Calculations on a C atom (in C9H21O3Ti; bonded to H, O and 2 C; one of 3 alike) of the adsorbed product of the step O-H* + Ti(OiPr)4 → O-Ti(OiPr)3* + iPrOH on hydroxylated (111)-oriented slab of bixbyite In2O3 with 3.4 bridged OH groups per nm² (surface concentration Γ = 0.56 nm⁻²) with HSE06 ΔSCF on r²SCAN+rVV10 geometries (remark: not checked against measurements; the product may have lower forms) yield a core-level C 1s binding-energy shift (relative to C bonded to H, O and 2 C in gaseous Ti(OiPr)4) of -0.92 eV.